DFT results

Calculations on Pb$_{7}$S$_{2}$Se$_{5}$ [C2/m] with PET-MAD-S 1.6 (machine-learned potential) yield an E$_{f}$ of -0.69 eV/atom. With GGA-PBEsol, we obtain for Zr3VC4 [Pm-3m] an average volume per atom of 11.8 Å3/atom.